Simulation summary

compound, symmetry, case, functional, remark, result
CrMgBO4, "Pnma, no. 62", -, HSE06 hybrid DFT, -, optical permittivity ε_opt 3.45; refractive index n 1.86; optical birefringence 0.143; normal-incidence reflectance below the band gap 0.090; electronic part of the polarisability (αel) 6.83 Å³ per formula unit
Mg7SiN6, "Ibam, no. 72", electron transport, HSE06+SOC, -, Seebeck coefficient S at T = 900 K and doping concentration 1e+18 cm⁻³ -476 μV K⁻¹; Seebeck coefficient S at T = 900 K and doping concentration 1e+19 cm⁻³ -282 μV K⁻¹; Seebeck coefficient S at T = 900 K and doping concentration 1e+20 cm⁻³ -115 μV K⁻¹
Na2BeGeO4, P21/c, -, r2SCAN meta-GGA, -, εs 7.0
Bi4CaO9, "P2/c, no. 13", electron transport, HSE06+SOC, -, maximum S²σ/τ at room temperature 5.9 ×10¹⁰ W/(m K² s); maximum S²σ/τ at 600 K 14 ×10¹⁰ W/(m K² s); maximum S²σ/τ at 900 K 20 ×10¹⁰ W/(m K² s)
Al4BaO7, "Pmn21, no. 31", -, r2SCAN meta-GGA, -, O a-axis RMS displacement at 298 K 0.091 Å; √⟨u_b²⟩ of O at 298 K 0.105 Å; r.m.s. amplitude of thermal vibration of O along the c-axis at T = 298 K 0.098 Å
RbMnHP3O10, C2/c, -, r2SCAN+U, has imaginary modes; without LO-TO splitting, top zone-centre optical mode 1420 cm^-1
KNb3O8, Cmcm, at 300 K, r2SCAN meta-GGA, -, median MFP of heat-carrying phonons 10 nm; median heat-carrier speed 2.5 km s⁻¹; median heat-carrier lifetime 3.6 ps
Pd4Y2P3, "I-4m2, no. 119", -, r2SCAN meta-GGA, -, nearest-neighbour bond length d(Pd–P) 2.27 Å; nearest-neighbour bond length d(Y–P) 3.05 Å
BaPr2PdO5, P4/mbm, at 300 K, r2SCAN meta-GGA, -, "lattice thermal conductivity (kL) 2.8 W/m·K; lattice contribution to thermal conductivity in the isotopically pure limit 2.8 W/m·K; κL at 100 nm grain size 2.3 W/m·K; lattice thermal diffusivity αL 1.2 mm²/s; CV per unit volume 2.29 MJ/(m³ K); anharmonic linewidth/frequency (heat-capacity-weighted, %) 2.9"
Ca2WO5, C2, -, r2SCAN meta-GGA, signs depend on the cell's orientation, piezoelectric coefficient d14 -2.6 pC/N; piezoelectric coefficient d16 0.5 pC/N; piezoelectric coefficient d21 -6.7 pC/N; piezoelectric coefficient d22 19.0 pC/N; piezoelectric coefficient d23 -6.5 pC/N; piezoelectric coefficient d25 -5.9 pC/N
CuAu-ordered Ga2SbAs, P-4m2, -, r2SCAN+SOC, "The undoped crystal's own electrons and holes change the coefficient by 10 μV/K or more up to 10¹⁹ per cm³ at 600 K and up to 10¹⁹ at 900 K, and the second set's often at heavier doping and lower temperature too. Those values, of which some even have their sign reversed, hang on the gap, and on giving electrons and holes the same relaxation time. r2SCAN usually makes a gap too narrow. HSE06 gives these bands a gap of 0.47 eV", "Sa (undoped, 300 K) -212 μV K⁻¹; Sa (undoped, 600 K) -149 μV K⁻¹; Sa (undoped, 900 K) -116 μV K⁻¹; Seebeck coefficient Sc of the undoped material at room temperature -234 μV K⁻¹; Seebeck coefficient Sc of the undoped material at 600 K -152 μV K⁻¹; Seebeck coefficient Sc of the undoped material at 900 K -110 μV K⁻¹"
Te2SO7, "Pmn21, no. 31", -, r2SCAN+rVV10 and r2SCAN, -, wavenumber of the most intense infrared band 601 cm^-1; maximum IR mode intensity 1079 km/mol; total infrared absorption intensity 10113 km/mol; highest infrared-active longitudinal optical mode frequency 1197 cm^-1